Simulation summary

| formula | space group | theory | result |
|---|---|---|---|
| ScRh2Sn | P4/mmm | r2SCAN | ε2^inter(3 eV) 11; ε2^inter(5 eV) 12 |
| cubic WMnRuAl | F-43m | r2SCAN | ε2^inter(0.5 eV) 1.0; ε2^inter(0.75 eV) 2.1; ε2^inter(1 eV) 2.6; ε2^inter(1.25 eV) 5.9; ε2^inter(1.5 eV) 18; ε2^inter(2 eV) 36 |
| rhombohedral Ca3Ag8Al | R3m | r2SCAN | ε2^inter(0.5 eV) 125; ε2^inter(0.75 eV) 77; ε2^inter(1 eV) 39; ε2^inter(1.25 eV) 24; ε2^inter(1.5 eV) 16; ε2^inter(2 eV) 9.3 |
| tetragonal Nb2NiRh | I4/mmm | r2SCAN | ε2^inter(3 eV) 18; ε2^inter(5 eV) 14 |
| orthorhombic Y5SbSe4 | Immm | r²SCAN+rVV10 | ε2^inter(3 eV) 4.1; ε2^inter(5 eV) 6.8 |
| tetragonal Sc2CoCu2 | I4/mmm | r2SCAN | ε2^inter(0.5 eV) 55; ε2^inter(0.75 eV) 33; ε2^inter(1 eV) 18; ε2^inter(1.25 eV) 13; ε2^inter(1.5 eV) 16; ε2^inter(2 eV) 14 |
| tetragonal La2AgAl7 | P-4m2 | r2SCAN | ε2^inter(0.5 eV) 77; ε2^inter(0.75 eV) 56; ε2^inter(1 eV) 42; ε2^inter(1.25 eV) 39; ε2^inter(1.5 eV) 35; ε2^inter(2 eV) 29 |
| ScCo2Ga3 | P6/mmm | r2SCAN | ε2^inter(0.5 eV) 65; ε2^inter(0.75 eV) 36; ε2^inter(1 eV) 34; ε2^inter(1.25 eV) 34; ε2^inter(1.5 eV) 23; ε2^inter(2 eV) 17 |
| rhombohedral La8AsP3Te4 | R-3m | r²SCAN+rVV10 | ε2^inter(3 eV) 5.7; ε2^inter(5 eV) 8.8 |
| tetragonal LaMnAuGe2 | I-4m2 | r2SCAN | ε2^inter(3 eV) 15; ε2^inter(5 eV) 8.7 |
| rhombohedral SrCo3Si7 | R-3c | r2SCAN | ε2^inter(3 eV) 22; ε2^inter(5 eV) 16 |
| monoclinic Y3Au2Ga4 | C2/m | r2SCAN | ε2^inter(3 eV) 12; ε2^inter(5 eV) 9.7 |
| rhombohedral ordered CaMg0.5Zn4.5 | R-3m | r2SCAN | ε2^inter(3 eV) 8.7; ε2^inter(5 eV) 3.2 |
| Ca2Pd6BAs | Pmmn | r2SCAN | ε2^inter(0.5 eV) 69; ε2^inter(0.75 eV) 54; ε2^inter(1 eV) 28; ε2^inter(1.25 eV) 21; ε2^inter(1.5 eV) 17; ε2^inter(2 eV) 12 |
| rhombohedral Ba2SrMg2In2 | R-3m | r2SCAN | ε2^inter(0.5 eV) 36; ε2^inter(0.75 eV) 29; ε2^inter(1 eV) 36; ε2^inter(1.25 eV) 34; ε2^inter(1.5 eV) 26; ε2^inter(2 eV) 17 |
| orthorhombic TiNi2Pt | Cmcm | r2SCAN | ε2^inter(3 eV) 26; ε2^inter(5 eV) 8.2 |
| hexagonal SrRuGe3 | P63/mmc | r2SCAN | ε2^inter(0.5 eV) 9.2; ε2^inter(0.75 eV) 8.5; ε2^inter(1 eV) 14; ε2^inter(1.25 eV) 14; ε2^inter(1.5 eV) 13; ε2^inter(2 eV) 23 |
| orthorhombic ZrFeCo | Imma | r2SCAN | ε2^inter(0.5 eV) 56; ε2^inter(0.75 eV) 41; ε2^inter(1 eV) 40; ε2^inter(1.25 eV) 39; ε2^inter(1.5 eV) 38; ε2^inter(2 eV) 27 |
| hexagonal YAgGe | P-62m | r2SCAN | ε2^inter(0.5 eV) 12; ε2^inter(0.75 eV) 12; ε2^inter(1 eV) 19; ε2^inter(1.25 eV) 23; ε2^inter(1.5 eV) 22; ε2^inter(2 eV) 18 |
| hexagonal Hf2WB6 | P6/mmm | r2SCAN | ε2^inter(3 eV) 12; ε2^inter(5 eV) 11 |
| YAuAl | P-6m2 | r2SCAN | ε2^inter(3 eV) 6.4; ε2^inter(5 eV) 8.2 |
| orthorhombic Ba2Mg5Ag4 | Fmmm | r2SCAN | ε2^inter(0.5 eV) 108; ε2^inter(0.75 eV) 63; ε2^inter(1 eV) 36; ε2^inter(1.25 eV) 22; ε2^inter(1.5 eV) 17; ε2^inter(2 eV) 11 |
| tetragonal Ta2CN | P4/mmm | r2SCAN | ε2^inter(0.5 eV) 61; ε2^inter(0.75 eV) 39; ε2^inter(1 eV) 23; ε2^inter(1.25 eV) 19; ε2^inter(1.5 eV) 17; ε2^inter(2 eV) 7.2 |
| triclinic In2TaF8 | P-1 | r²SCAN+rVV10 | ε2^inter(3 eV) 0.59; ε2^inter(5 eV) 1.2 |